First-principles data

Crystal  Symmetry  System  Functional  Calculated band-gap energy [eV]  measured
orthorhombic ordered Mg0.5Zn0.5O  Pmn21, No. 31  (001) biaxial strain, ε = +1.6%  HSE06  3.50  Mg0.5Zn0.5O (alloy): band gap = 4.5 eV (film, metastable solid solution)
trigonal SrLaAg2As2  P-3m1, No. 164  -  HSE06  0.00  -
orthorhombic ordered Hg0.5Cd0.5S0.5Se0.5  Pmm2, No. 25  -  HSE06  0.85  -
orthorhombic ordered In0.5Al0.5As0.75Sb0.25  Pmm2, No. 25  -  TASK  1.35  -
cubic BaF2  Fm-3m  -1.6% biaxial strain in the (110) plane  HSE06  8.83  unstrained BaF2 (cubic fluorite, Fm-3m): band gap = 11.0 eV
monoclinic TaW3  P2/m, No. 10  -  HSE06  0.00  -
Y5ScN6  C2/m  -  HSE06  1.08  -
tetragonal beryllia  P42/mnm, No. 136  under uniaxial strain of +1% in the [110] direction  HSE06  9.11  unstrained BeO (P63mc): band gap = 10.6 eV
trigonal KRhSe2  P-3m1, No. 164  -  HSE06  1.84  -
Cs2RbRhF6  R-3  -  DD-r2SCANH  8.08  -
monoclinic ordered Cs0.5Rb0.5PbF3  Pm, No. 6  -  evGW@r2SCAN  7.49  -
TaPd2Ni  P4/mmm  -  HSE12s  0.00  -